{"formula": "Ra2SrPo3", "sg": "P-3m1", "xc": "PET-MAD-S 1.6 (machine-learned potential)", "remark": "without LO-TO splitting", "highest zone-center phonon frequency [cm⁻¹]": 134}
{"formula": "Co₂Pt₆Ni", "sg": "Fmmm", "xc": "MACE-MPA-0 (machine-learned potential)", "remark": "without LO-TO splitting", "highest zone-center phonon frequency [cm⁻¹]": 222}
{"formula": "Ta₅Nb₄Pt", "sg": "P4/mmm", "xc": "PBEsol", "remark": "without LO-TO splitting", "highest zone-center phonon frequency [cm⁻¹]": 218}
{"formula": "V₂Pt₃", "sg": "I4/mmm", "xc": "MEAM (force field)", "remark": "without LO-TO splitting", "highest zone-center phonon frequency [cm⁻¹]": 411}
{"formula": "Hf₂TiAl₃", "sg": "P6₃/mmc", "xc": "PBEsol", "remark": "without LO-TO splitting", "highest zone-center phonon frequency [cm⁻¹]": 465}
{"formula": "Ca5Ga", "sg": "P4/mmm", "xc": "MACE-MPA-0 (machine-learned potential)", "remark": "without LO-TO splitting", "highest zone-center phonon frequency [cm⁻¹]": 159}
{"formula": "Ti₆MoCu", "sg": "I4/mmm", "xc": "MACE-MPA-0 (machine-learned potential)", "remark": "without LO-TO splitting", "highest zone-center phonon frequency [cm⁻¹]": 234}
{"formula": "La₂InGa", "sg": "Fm3̄m", "xc": "PBEsol", "remark": "without LO-TO splitting", "highest zone-center phonon frequency [cm⁻¹]": 121}
{"formula": "Pt₂AgZn₂", "sg": "P4/mbm", "xc": "PET-MAD-S 1.6 (machine-learned potential)", "remark": "without LO-TO splitting", "highest zone-center phonon frequency [cm⁻¹]": 244}
{"formula": "Y2Zn2Al", "sg": "P4/mbm", "xc": "PET-MAD-S 1.6 (machine-learned potential)", "remark": "without LO-TO splitting", "highest zone-center phonon frequency [cm⁻¹]": 213}
{"formula": "IrPtNi₂Al₄", "sg": "I4mm", "xc": "MACE-MPA-0 (machine-learned potential)", "remark": "without LO-TO splitting", "highest zone-center phonon frequency [cm⁻¹]": 329}
{"formula": "CaZn2Sn2", "sg": "I4/mmm", "xc": "PBEsol", "remark": "without LO-TO splitting", "highest zone-center phonon frequency [cm⁻¹]": 253}
{"formula": "Ir₄Rh₅Ni", "sg": "P4/mmm", "xc": "MACE-MPA-0 (machine-learned potential)", "remark": "without LO-TO splitting", "highest zone-center phonon frequency [cm⁻¹]": 227}
{"formula": "Ba2Ag", "sg": "Pnma", "xc": "PET-MAD-S 1.6 (machine-learned potential)", "remark": "without LO-TO splitting", "highest zone-center phonon frequency [cm⁻¹]": 101}
{"formula": "Zr₄S₇Se", "sg": "Cm", "xc": "LDA", "remark": "without LO-TO splitting", "highest zone-center phonon frequency [cm⁻¹]": 332}
{"formula": "TiRuRhZn", "sg": "P4mm", "xc": "PET-MAD-S 1.6 (machine-learned potential)", "remark": "without LO-TO splitting", "highest zone-center phonon frequency [cm⁻¹]": 300}